Calculations on Ni2CuB2 (P-3m1) with r2SCAN yield a net magnetic moment of 0.00 μB per atom.

With r2SCAN, we obtain for LiN3Ti2 (P-3m1, No. 164) a net magnetic moment of 0.00 μB per atom.

With r2SCAN+rVV10, we obtain for Li4Sn (C2/m) a net magnetic moment of 0.00 μB per atom.

Calculations on ordered Rb1.5Na0.5Mg3SnO6 (C2/m, No. 12) with r2SCAN yield a net magnetic moment of 0.00 μB per atom.